DFT results

the reaction MoH2Cp2* → MoH2(cyclo[CCHCHCHCH])(Cp)* + H* on Mo(110) precovered with 1.7 (Cp) per nm², 1.75 nm² cell by harmonic transition-state theory on RPBE//rev-vdW-DF2 (remark: an adsorbate's ring lies on the surface, and has nearly left its metal; may be too fast, as any rise to the separated fragments isn't counted) => decadic logarithm of the forward rate coefficient in s⁻¹ at 200 °C 3.8, decadic logarithm of the forward rate coefficient in s⁻¹ at 300 °C 5.4, decadic logarithm of the forward rate coefficient in s⁻¹ at 400 °C 6.5
Si–Si bond rupture on H₂O attack in aqueous medium (silicon represented by the cluster Si(SiH3)(OH)2–SiH3), extra explicit H2O: 4, medium: pure water, mechanism: direct with no adduct by r2SCAN-D4/SMD//B3LYP-D4 (remark: this method missed its lab check; in ωB97M-V/SMD it lies below a neighboring minimum, so is no barrier from that side) => relative free energy of the second transition structure (H transfer) at 25 °C, with the sum of the isolated reactants set to zero 49.1 kJ mol⁻¹
monoclinic HfO2 (P21/c), vacancy of O next to interstitial H, on the O site with 4 Hf neighbours at a mean 2.20 Å, net spin 0 μB at charge -1 and 1 μB at charge -2 by DFT-HSE06 (remark: the host also self-traps holes; such values missed their lab check) => emission linewidth at 0 K for hole capture by the -2 charge state 0.47 eV
ferromagnetic Ni(111) slab with one Nb-for-Ni substitution 4.0 Å below the surface by r2SCAN+rVV10 on rescaled rev-vdW-DF2 geometries (remark: the same calculation in rev-vdW-DF2 missed its lab check on pure metals) => Nb-for-Ni substitutional energy E_subst (reference states: pure solid Nb, pure ferromagnetic solid Ni) -0.30 eV
La-doped tetragonal HfO2 (P42/nmc, 12.5% cation substitution, 3.12% of O sites vacant for charge compensation) with dopants sequentially filling adjacent cation planes perpendicular to the b axis of the polar phase, Hf28La4O62 supercell, cell shape and volume relaxed to zero stress by DFT-PBEsol (remark: the same calculation in r2SCAN+rVV10 missed its lab check; the tetragonal cell is distorted, and is tetragonal only on average) => relative energy (polar Pca2_1 phase = 0) -11.3 meV per formula unit
amorphous gallium zinc oxide with an atomic Ga:Zn ratio of 5:1, 10 O atoms (those within 4 Å of the defect) at interstitial H (charge -1; as H on metal; nearest metals Ga at 1.6 Å, Ga at 2.1 Å, Ga at 2.5 Å, Ga at 3.0 Å and Ga at 3.7 Å) by DFT-r2SCAN (remark: not checked against measurements; a learned potential made the glass; usually not the lowest form at this charge; includes a lasting rearrangement of the glass; without the cell's charged background, about 0.2 eV higher per unit of positive charge) => average defect-induced change in the initial-state O 1s binding energy of the same atoms -0.15 eV
low-density amorphous structure of InGaZnO4 at 5.24 grams per cubic centimetre, O atom (neighbours Zn at 2.01 Å (which has 4 O), In at 2.09 Å (5 O), In at 2.14 Å (6 O), Zn at 2.16 Å (3 O); 2.92 Å from the defect) at an O vacancy with one H 2.8 Å away (charge -1; as H on metal; the missing O was bonded to 2 Ga and 2 Zn; the metals nearest to the vacant site are Ga at 1.5 Å, Ga at 1.6 Å, Zn at 2.5 Å, Zn at 2.8 Å and Ga at 3.6 Å) by LAK ΔSCF on r2SCAN geometries (remark: not checked against measurements; a learned potential made the glass; metals trap two of the electrons, and in HSE06 such forms are almost never as stable as charge +1; without the cell's charged background, about 0.2 eV higher per unit of positive charge) => O 1s XPS binding energy shift vs. the mean over O atoms in the defect-free film -0.52 eV
bare Pt(111), C atom (in C6H18N3Ti; bonded to 3 H and N; one of 6 alike) of the adsorbed product of the step Ti(NMe2)4 → Ti(NMe2)3* + NMe2*, coverage 0.94 per nm² by r2SCAN+rVV10 (remark: the program warned about the relaxation's electronic state; the product may have lower forms) => shortest C-H bond distance 1.09 Å, length of the longest carbon–hydrogen bond 1.10 Å, length of the C–N bond 1.47 Å, vertical distance above the highest heavy atom of the adsorbate-free surface 2.9 Å
shorted metal-ferroelectric-metal structure of Pca2_1 Hf0.5Zr0.5O2(001) with V(110) as top and bottom electrodes, film: 8 cation layers, ordered alloy, single domain, electrodes: BCC V strained to film, interfaces: abrupt, polarization reference: cubic fluorite by r2SCAN+rVV10 (remark: this method missed its lab check; includes any change in the interface's bonding) => change in electron barrier height on polarisation reversal (pointing away from the electrode minus towards it) 0.47 eV, effective screening length λ_eff 0.042 Å
wurtzite gallium nitride (P6_3mc, #186), pair made of a Mn atom occupying a Ga lattice site and a Ge atom occupying a Ga lattice site (Mn_Ga–Ge_Ga), lowest-energy configuration for each charge state by DFT-HSE06 (remark: not checked against measurements) => hydrostatic strain-induced shift in formation energy for charge state q = 0 at ΔV/V = -1.5% 53 meV, hydrostatic strain-induced shift in formation energy for charge state q = 0 at ΔV/V = +1.5% -53 meV, E_form(ε_biax = -2%) − E_form(ε_biax = 0), (001) plane, q = 0 110 meV, E_form(ε_biax = +2%) − E_form(ε_biax = 0), (001) plane, q = 0 -135 meV, formation enthalpy change of the defect in charge state 0 with uniaxial loading along [100] to -1% strain, preferred orientation 16 meV, formation enthalpy change of the defect in charge state 0 with uniaxial loading along [100] to +1% strain, preferred orientation -30 meV
4H-silicon carbide, pair made of a Ti atom occupying a Si lattice site and a Mg atom occupying a Si lattice site (Ti_Si–Mg_Si), 4H polytype, charge -2, C1 symmetry, local vibrational mode: the 2nd highest of 5, mostly of atoms other than the defect's Mg, in a phonon gap by DFT-r2SCAN => fractional contribution to the mode kinetic energy from a C neighbour 2.07 Å away from the Mg of the defect 0.19, kinetic energy distribution (KED) fraction for one carbon atom in the vicinity of the defect 0.16, fractional contribution to the mode kinetic energy from a C neighbour 2.09 Å away from the Mg of the defect 0.09, fractional contribution to the mode kinetic energy from a C neighbour 2.08 Å away from the Mg of the defect 0.09
AlSc (Pm-3m, #221), Ga atom occupying a Sc lattice site (Ga_Sc) by optB86b-vdW on r2SCAN geometries (remark: not checked against measurements) => heat of solution of gallium (references: bulk Ga and bulk Sc) 1.06 eV
interstitial C near the interface of SiO2 on the polar faces of 4H-SiC (model 3), 3.6 Å into the 4H-SiC from interface 2, the C face, (000-1), of 4H-SiC against SiO2, bonded to 1 C + 3 Si at charge +2, bonded to 1 C + 3 Si at charge -2 by TASK (remark: one site in one model; the same calculation in HSE06 missed its lab check) => defect effective U parameter centered on charge state +1 0.65 eV
F-substituted fluorinated rutile GeO2(110) (0.9 O/nm² replaced, 2 F per O, starting from 5.6 terminal and 5.6 bridge-bonded F/nm²), removal of one surface atom as GeF4(g), periodic surface cell, 1.07 nm² in area by rev-vdW-DF2//r2SCAN+rVV10 (remark: not checked against measurements; a rebuilt layer, which a real surface needn't reach; an upper bound; sensitive to the slab's thickness) => ΔE_removal at the most favorable site found, with any ligands drawn from the surface 2.90 eV
the reaction SiBr2I* → SiBr2* + I* on Si/Ti-terminated C54-TiSi2(131) (axes a < b < c) by harmonic transition-state theory on RPBE//rev-vdW-DF2 (remark: a reactant or product has no intact minimum) => decadic logarithm of the forward rate coefficient in s⁻¹ at 200 °C 12.0, decadic logarithm of the forward rate coefficient in s⁻¹ at 300 °C 12.1, decadic logarithm of the forward rate coefficient in s⁻¹ at 400 °C 12.1
ScAl2 (Fd-3m, #227), unsupported 2.4-nm-thick nanosheet with (111) faces, made, 21 atomic layers thick, Al surface and Sc subsurface layers on each side, 1.64 Å apart before relaxation by DFT-r2SCAN => geometry-optimised interlayer separation (layers 1 and 2 from the top) 1.461 Å, geometry-optimised interlayer separation (layers 2 and 3 from the top) 0.678 Å, geometry-optimised interlayer separation (layers 3 and 4 from the top) 0.605 Å